crystal & system & theory & remark & net Ru deposition per ALD cycle at 400 °C [atoms/nm²] \\
\hline
Ru deposited on Ru(10-15) by thermal ALD, precursor Ru(dmpd)2, first co-reactant O2, second co-reactant H2 & doses: 10 Pa for 2 s then 100 Pa for 10 s then 100 Pa for 10 s, with 5 s purges, dmpd: 2,4-dimethylpentadienyl & a mean-field microkinetic model on RPBE//rev-vdW-DF2 (worse than guessing on published processes) & this model missed its lab check; every site acts as a step edge in the model; the precursor already loosens a ligand as it lands; the model has no sink for the precursor's carbon, so any that stays limits growth; etching; that may be false, as this functional puts deposition too far uphill; the outcome rests on a by-product's vapour pressure, which is very unsure; etching may be this functional's error & -22000 \\